We ran r2SCAN+rVV10 on the etch step *CuCl + *Cl → CuCl2(g) (the Cu is an adatom, and takes Cl from the terrace) on Cu(111) + 4.6 Cl nm⁻² (terrace) (0.88 nm² slab cell) and found that its Cu-Cl separation at the saddle point (bond formed in the reaction) is 2.49 Å, its Cu-Cl distance at the transition state, a bond that the reaction breaks, shorter of two is 2.46 Å, its Cu–Cl distance at the saddle point, longer of two bonds broken by the reaction is 3.46 Å and its lower bound for the TS imaginary mode (magnitude) is 44 cm⁻¹.